Simulation summary

## Nd$_2$FeRhO$_6$ (P4/mmm)
PET-OMat-S (machine-learned potential) results
volume: 12.2 A^3/atom

## vanadium(IV) sulfide (P4$_2$/mnm)
OFR2 results
DOS within ~0.2 eV of E$_F$: 0.843 states/eV per atom

## Sr$_2$ZnO$_3$ (P$\bar{3}$m1)
PBEsol results
remark: doubtful: the cell is unstable against strain in DFT
c$_{11}$: 127.1 GPa
c$_{12}$: 133.7 GPa
c$_{13}$: 73.54 GPa
c$_{33}$: 190.5 GPa
c$_{44}$: 44.86 GPa

## ZrWSnS6 (Cm)
rev-vdW-DF2 results
formation enthalpy: -0.90 eV/atom

## Mn$_2$FePtNi$_2$ (P4mm)
PBEsol results
reflectance at 589 nm: 58.63 %
extinction coefficient at 589 nm: 3.621
index of refraction at 193 nm: 1.205
extinction coefficient at 193 nm: 1.803

## Y$_2$CrRu$_2$ (Immm)
PBEsol+DMFT results
highest long-lived on-site d-electron moment in the paramagnetic (PM) phase: 0.926 Bohr magnetons
maximum instantaneous local moment of a d shell: 2.231 Bohr magnetons
mass enhancement m*/m: 1.445

## Rb$_2$LiAuH$_6$ (I4/mmm)
PBEsol results
formation enthalpy: -0.19 eV/atom

## Cs$_2$NaIrO$_6$ (Fm$\bar{3}$m)
PBEsol results
formation enthalpy: -1.10 eV/atom